DFT results

Calculations on vacancy-assisted Nb migration in RhSi (rhodium silicide) (Pnma) (on Rh's site, paired with a vacancy of Rh, axes b < a < c) with r²SCAN (remark: this method missed its lab check; may not be converged with the cell's size; an upper bound) yield an activation energy of diffusion at a fixed vacancy concentration of 2.51 eV. Calculations on Al(dmap)I adsorbed on Al/Cu-terminated η2-CuAl(001) (axes b < c < a) (dmap: 1-dimethylamino-2-propoxide) with RPBE//rev-vdW-DF2 (remark: the same calculation in rev-vdW-DF2 missed its lab check) yield an E_f vs. Al(s), CH4(g), H2O(g), NH3(g), HI(g) and H2(g) of 2.85 eV. With HSE06 on r²SCAN+rVV10 geometries, we obtain for a bilayer of GaSe-type Ga2SSe (Se-Ga-Ga-S from the bottom) on ZrS2 in AbC BaaB stacking (sites lettered from the bottom, anions in capitals, strained to a common lattice) (remark: not checked against measurements) a calculated energy band gap of 1.23 eV. With r²SCAN-D4//ωB97X-D3(BJ), we obtain for the gas-phase dissociative ionization e⁻ + SeCl(NEt2) → SeCl + NEt2⁺ (rearranged) + 2 e⁻ (remark: not checked against measurements) a reaction threshold energy from thermochemistry at 0 K of 7.43 eV. Calculations on a single Mg adatom on hydroxylated monoclinic HfO2(-111), with 2.3 terminal OH and 2.3 bridging OH per nm² (unreacted with the surface) with rev-vdW-DF2 (remark: the same calculation in r2SCAN+rVV10 missed its lab check) yield a binding energy relative to the free atom (positive = bound) of 0.57 eV. Calculations on the second transition state for aqueous HF cleaving the Si-Si bond of the Si model cluster SiH(SiH3)2-SiH3 (4 further explicit waters, etchant at 1 mol/L, associative path; at this point: Si-Si breaks and H transfer) with B3LYP-D4/C-PCM yield a r(Si–Si_leaving) of 3.535 Å and an absolute value of the imaginary frequency of 627 1/cm. With rev-vdW-DF2, we obtain for the band of the antisymmetric N-C stretch of CH3 bonded to N (mixed with the rock of CH3 bonded to N; the higher in wavenumber of 2 such; 2 modes per cell) at the reacting site after the step Hf(NMe2)4 → Hf(NMe2)3* + NMe2* on Ru(0001) with 0.25 ML of O in hcp hollows, (2×2) (1.0 nm² cell) (remark: the product may have lower forms) an avg. bond length (stretching bonds) of 1.455 Å. Calculations on the etch step CH2F2(g) → CH2F (on 1 As) + F (on 1 Ga) (CH2F2 breaking its C-F bond) on bare GaAs(110) (1.35 nm² cell) with r²SCAN+rVV10 (remark: its k-points omit Γ, so the gap may be too wide) yield a highest occupied level of the slab relative to the vacuum level before reaction of -5.54 eV and a lowest unoccupied orbital energy of the initial slab on the absolute vacuum scale of -3.86 eV.